Simulation summary

a mean-field microkinetic model on r2SCAN+rVV10//rev-vdW-DF2 (worse than guessing on published processes) predicts that thermal ALD of W on W(110) from W(C6H6)2, then (CH3)3CNH2 (doses: 10 Pa for 2 s then 100 Pa for 10 s, with 5 s purges) (remark: this model missed its lab check; the model has no sink for the precursor's carbon, so any that stays limits growth; no growth of W, with solid C favoured; that may be false, as this functional puts deposition too far uphill) has a net W growth per cycle (200 °C) of 0.00 atoms/nm².